Within r2SCAN meta-GGA, Pd3Te2 (#155) is found to have an electronic density of states near the Fermi level (within about 0.2 eV) of 0.331 states/eV per atom, an orientationally averaged unscreened plasma frequency of 3.742 eV, an in-plane Drude plasma frequency of 3.691 eV, a ħω_p,c of 3.842 eV, an orientationally averaged ρλ figure of merit of 21.93 10⁻¹⁶ Ω m² and an ab-plane ρ × λ of 22.18 10⁻¹⁶ Ω m².

Within DFT (PBEsol), CoGe2 (#64) (+1.8% [001]/[100] shear strain) (remark: without LO-TO splitting) is found to have a maximum zone-center phonon frequency (no LO-TO splitting) of 299 cm⁻¹.